Computed values

Compound	Space group	Method	Compression modulus [GPa]
trigonal PbVAsO6	P312	DFT (PBEsol)	111